Computed values

With MPB, on r2SCAN with the gap of HSE06, we obtain for Lu2Si2O7 (space group C2/m) a shortest wavelength with anomalous dispersion in a waveguide of 558 nm.
With MPB, on r2SCAN with the gap of HSE06, we obtain for Lu₂W₃O₁₂ (space group Pbcn) a shortest wavelength with anomalous dispersion in a waveguide of 737 nm.
Calculations on SrSiN₂ (space group P2₁/c) with MPB, on r2SCAN+rVV10 with the gap of HSE06 yield a shortest wavelength with anomalous dispersion in a waveguide of 607 nm.
With MPB, on r2SCAN with the gap of HSE06, we obtain for Sr₃Sc₄O₉ (space group R3) a shortest wavelength with anomalous dispersion in a waveguide of 638 nm.
With MPB, on r2SCAN+rVV10 with the gap of HSE06, we obtain for K₂NaInSb₂ (space group Cmce) a shortest wavelength with anomalous dispersion in a waveguide of 1193 nm.
Calculations on NaSr₂LaTi₄O₁₂ (space group P4̄2m) with MPB, on r2SCAN with the gap of HSE06 yield a shortest wavelength with anomalous dispersion in a waveguide of 684 nm.
Calculations on ordered InSe₀.₂₅S₀.₇₅ (space group Pmn2₁) with MPB, on r2SCAN+rVV10 with the gap of HSE06 yield a shortest wavelength with anomalous dispersion in a waveguide of 947 nm.
Calculations on MgHgO2 (space group R-3m) with MPB, on r2SCAN with the gap of HSE06 yield a shortest wavelength with anomalous dispersion in a waveguide of 692 nm.
With MPB, on r2SCAN with the gap of HSE06, we obtain for CaGe(BO₃)₂ (space group R3̄) a shortest wavelength with anomalous dispersion in a waveguide of 556 nm.
With MPB, on r2SCAN with the gap of HSE06, we obtain for ScInTe₃ (space group Cmc2₁) (remark: the shortest wavelength that was tried) a shortest wavelength with anomalous dispersion in a waveguide of 1077 nm.
Calculations on Pb₈Ti₈O₂₃ (space group Pmm2) with MPB, on r2SCAN with the gap of HSE06 yield a shortest wavelength with anomalous dispersion in a waveguide of 1166 nm.
Calculations on ZrSi₂O₆ (space group C2/c) with MPB, on r2SCAN with the gap of HSE06 yield a shortest wavelength with anomalous dispersion in a waveguide of 666 nm.